Calculated properties

At the r2SCAN+U level, Mn3 O12 Ra2 Rb2 Te1 (P3̄m1, trigonal) shows a magnetic moment per atom of 0.00 Bohr magnetons per atom.
At the r2SCAN+rVV10 level, O6 Pb1 Sn1 Ti1 (P1̄, triclinic) shows a magnetic moment per atom of 0.00 Bohr magnetons per atom.
According to DFT-r2SCAN, Co1 Ru1 Sc1 Si1 (F4̄3m, cubic) has a magnetic moment per atom of 0.00 Bohr magnetons per atom.
At the DFT-r2SCAN level, Ba1 Mg16 Te32 Zn15 (I4̄2m, tetragonal) shows a magnetic moment per atom of 0.00 Bohr magnetons per atom.
At the r2SCAN+U level, Cs2 Fe1 O4 (Pnma, orthorhombic) (remark: the magnetic order is undecided) shows a magnetic moment per atom of 0.29 Bohr magnetons per atom.
At the DFT-r2SCAN level, epsilon-Bi₂O₃ (Pccn, orthorhombic) shows a magnetic moment per atom of 0.00 Bohr magnetons per atom.
At the r2SCANh level, Ag1 Ba7 Nb16 O48 (Pm, monoclinic) (remark: the magnetic order is undecided) shows a magnetic moment per atom of 0.01 Bohr magnetons per atom.
At the DFT-r2SCAN level, Hf1 Pd2 Zr3 (P4mm, tetragonal) shows a magnetic moment per atom of 0.00 Bohr magnetons per atom.